{"formula": "Hf3Pd2NiGaAl2", "sg": "Amm2", "xc": "mBEEF", "N(E) within ~0.2 eV of EF [states/eV per atom]": 0.320}
{"formula": "(110)-oriented tetragonal rutile VO₂ surface", "case": "12.8 Å thick film", "xc": "rMS-RPBEl", "N(E) within ~0.2 eV of EF [states/eV per atom]": 0.279, "degree of spin polarisation around EF [%]": 100, "largest single-site spin moment (m_max) [μB]": 1.305}
{"formula": "(100)-oriented tetragonal SrMgPd₂Ga surface", "sg": "I4̄m2", "case": "6.3 Å thick film", "xc": "DFT-PBEsol", "N(E) within ~0.2 eV of EF [states/eV per atom]": 0.494}
{"formula": "MnFe2B", "sg": "I-4", "case": "(110) surface, 11.8 Å film", "xc": "DFT-HSE06", "N(E) within ~0.2 eV of EF [states/eV per atom]": 0.230, "degree of spin polarisation around EF [%]": 11.25, "largest single-site spin moment (m_max) [μB]": 3.961}